Simulation summary

Pb5SnO8 (space group P2/m, #10); HSE06 (remark: relaxed again into space group Cccm); frequency of the most intense Raman mode above 50 cm⁻¹ calculated with HSE06: 125 cm^-1; dS/dΩ of the strongest Raman line with ω > 50 cm⁻¹ (HSE06): 440.3 10⁻⁹ per cm and steradian; HSE06-calculated total Raman efficiency S_tot for shifts above 50 cm⁻¹ without LO lines: 1223.2 10⁻⁹ per cm and steradian; area of the dominant Raman line normalised to that of the whole spectrum, from the HSE06 hybrid functional: 36 %; highest Γ-point phonon frequency without LO–TO splitting (HSE06): 620 cm^-1
(CH3Cl)2(Cl2) (space group P-1, #2); HSE06+D3 (remark: relaxed again to an a axis 17% shorter than its try's); frequency of the most intense Raman mode above 50 cm⁻¹ calculated with HSE06: 520 cm^-1; highest Γ-point phonon frequency without LO–TO splitting (HSE06): 3215 cm^-1